Co5BSi2 (I4/mcm): theory against experiment

Lattice constant c: calculated: r²SCAN 4.343 Å | experiment: 4.25 Å
Lattice constant a: calculated: r²SCAN 8.55 Å | experiment: 8.62 Å